Computed values

ZrBrCl (space group P21/m), sheet, 1 layer
functional: r2SCAN+D3(BJ)-ATM
VBM depth below vacuum: 4.6 eV

(110)-oriented HfNH surface (space group No. 216), film thickness 8.7 Å
functional: DFT-PBEsol
VBM depth below vacuum: 4.4 eV

K₂NaScF₆ (potassium sodium scandium fluoride) (space group No. 87), (100)-oriented surface, film thickness 11.9 Å
functional: DFT-r2SCAN
VBM depth below vacuum: 7.1 eV

(100)-oriented ordered In₀.₄Ga₀.₆As₀.₂Sb₀.₈ surface (space group No. 44), film thickness 4.4 Å
functional: HSE03
VBM depth below vacuum: 5.0 eV

InBiTe₂ (indium bismuth telluride) (space group No. 160), (112̄0)-oriented surface, film thickness 13.1 Å
functional: r2SCAN+SOC
VBM depth below vacuum: 4.6 eV

GaAlSe2, sheet
functional: DFT-HSE06
remark: doubtful
VBM depth below vacuum: 6.0 eV

CaMgS₂ (calcium magnesium sulfide) (space group No. 63), (001)-oriented surface, film thickness 13.7 Å
functional: HISS
VBM depth below vacuum: 6.1 eV

(112̄0)-oriented Hg₃S₂Se surface (space group No. 156), film thickness 8.4 Å
functional: r2SCAN+D4
remark: doubtful: the cells may differ in a second way, such as a distortion that only some of them made, so their differences needn't come from the stated change
VBM depth below vacuum: 5.7 eV